{"compound": "ordered W0.5Mo0.5N", "space_group": "P3m1", "method": "DFT-PBEsol", "density of electronic states g(E) within roughly 0.4 eV on either side of the Fermi level [states/eV per atom]": 0.410}
{"compound": "NbMo", "space_group": "Cmm2", "method": "DFT (r2SCAN)", "density of electronic states g(E) within roughly 0.4 eV on either side of the Fermi level [states/eV per atom]": 0.700}
{"compound": "TiMoAl4", "space_group": "Amm2", "system": "neutral Ti-site vacancy (VTi), under -1% of biaxial strain in the (010) plane (on the ordered crystal's own axes), 36-atom cell", "method": "DFT-PBEsol", "density of electronic states g(E) within roughly 0.4 eV on either side of the Fermi level [states/eV per atom]": 0.609}
{"compound": "SnSi2CGe2", "space_group": "P1", "method": "LAK", "density of electronic states g(E) within roughly 0.4 eV on either side of the Fermi level [states/eV per atom]": 0.102}